Computed values

[LAK on r²SCAN geometries] amorphous InGaO_x (In/Ga = 1/2), Ga atom (bonded to 4 O; 2.44 Å from the defect) at interstitial H (charge -1; as a hydroxyl; nearest metals Ga at 2.4 Å, In at 2.7 Å, Ga at 2.8 Å, Ga at 3.1 Å and Ga at 3.2 Å) (remark: such values missed their lab check; a learned potential made the glass; metals trap two of the electrons, and in HSE06 such forms are almost never as stable as charge +1; includes a lasting rearrangement of the glass): nuclear quadrupole coupling constant C_Q of ⁷¹Ga = 11.8 MHz